r2SCAN+SOC run on Sc8Si4Te3Se [R-3m] (remark: doubtful: it includes the strain energy of another functional's geometry) finished: energy of mixing from Sc2SiTe and Sc2SiSe in the R-3m structure = 12.47 meV/atom